Computed values

Crystal & Symmetry & Case & Functional & Remark & Result \\
\hline
K$_2$FrAs & Fm$\bar{3}$m & - & r2SCANh & - & calculated largest spacing between adjacent energy levels near the Fermi level 1.465 eV; calculated energy separation between the highest filled and lowest empty states 1.465 eV \\
K2MgCoH6 & P-3 & neutral Li interstitial, 30-atom cell, from the pure elements & BLYP & doubtful: it includes the strain energy of another functional's geometry & defect formation energy 0.98 eV \\
Ga$_2$In$_3$AsSb$_4$ & Imm2 & - & DFT-PBEsol & - & volume per atom 30.8 A^3/atom \\
Cr$_2$NbS$_6$ & C2/m & - & r2SCAN+rVV10 & - & ρ$_{calc}$ 3.910 g/cm3; average distance from each atom to its closest neighbor 2.378 Å; lattice parameter a 12.61 Å; unit-cell parameter b 3.410 Å; unit cell dimension c 7.990 Å; conventional unit-cell parameter β 105.7 deg \\
Cu$_2$Pd$_3$W & P4/mmm & - & MACE-MPA-0 (machine-learned potential) & - & G$_{VRH}$ 70.61 GPa; Hill Young's modulus E$_H$ 185.6 GPa; elastic stiffness constant C$_{11}$ 284.2 GPa; elastic stiffness constant C$_{12}$ 109.8 GPa; elastic stiffness constant C$_{13}$ 141.1 GPa; elastic stiffness constant C$_{33}$ 176.7 GPa \\
Pt$_8$Co$_3$Fe$_5$ & Pm & Ru atom occupying a Fe lattice site (RuFe) (site 3 of 5), 1/10 substitution & DFT-PBEsol & - & energy of substitution 0.69 eV \\
HgZnBa$_3$P$_4$ & Cm & - & DFT-PBEsol & - & volume per atom 25.9 A^3/atom \\
Au$_3$Pd$_4$Ta$_2$ & C2/m & (100) facet, 8.4 Å thick film & hybrid DFT (HSE06) & - & calculated bandgap 0.00 eV \\
GaFeMn & I4mm & (110) facet, 5.5 Å thick film & DFT (r2SCAN) & doubtful & surface energy per unit area 1.45 J m-2 \\
PdPbO$_2$ & Imma & Ag atom occupying a Pd lattice site (AgPd), 1/8 substitution & r2SCAN+rVV10 & - & average DOS within approximately ±0.4 eV of the Fermi level 0.210 states/eV per atom \\
CeSi & Pnma & - & MS0 & - & average DOS within approximately ±0.2 eV of the Fermi level 1.506 states/eV per atom; electron spin polarization in an energy window around E$_F$ 44.52 %; maximum local spin moment 0.907 μB \\
CrNi5Zn4 & P4/mmm & (110) surface, 7.3 Å film & r2SCAN+rVV10 & doubtful: it includes the strain energy of another functional's geometry & surface energy per unit area 2.33 J m-2 \\